The strontium-vacancy pair (Sr_Zr–V_O) in monoclinic zirconium dioxide was studied in DFT (r2SCAN), where its lowest total energy found for defects 4.91 Å apart minus that of the nearest pair in the 0 charge state equals 1.22 eV and its lowest total energy found for defects 5.02 Å apart minus that of the nearest pair in the 0 charge state equals 1.18 eV.
F on O's site next to Sn on Hf's site in monoclinic HfO2 (P21/c) was studied in DFT (r2SCAN), where its lowest total energy found for defects 3.57 Å apart minus that of the nearest pair in the +1 charge state equals 0.09 eV, its lowest total energy found for defects 3.73 Å apart minus that of the nearest pair in the +1 charge state equals 0.09 eV, its lowest total energy found for defects 3.92 Å apart minus that of the nearest pair in the +1 charge state equals 0.09 eV, its lowest total energy found for defects 4.28 Å apart minus that of the nearest pair in the +1 charge state equals 0.06 eV, its lowest total energy found for defects 4.52 Å apart minus that of the nearest pair in the +1 charge state equals 0.08 eV and its lowest total energy found for defects 4.77 Å apart minus that of the nearest pair in the +1 charge state equals 0.08 eV.
The lithium-phosphorus pair (Li_Ga–P_N) in wurtzite gallium(III) nitride was studied in DFT (r2SCAN) (remark: Li_Ga–P_N can rearrange into a lower defect), where its lowest total energy found for defects 3.23 Å apart minus that of the nearest pair in the -2 charge state equals 0.08 eV, its lowest total energy found for defects 3.73 Å apart minus that of the nearest pair in the -2 charge state equals 0.17 eV, its lowest total energy found for defects 3.74 Å apart minus that of the nearest pair in the -2 charge state equals 0.20 eV and its lowest total energy found for defects 4.54 Å apart minus that of the nearest pair in the -2 charge state equals 0.18 eV.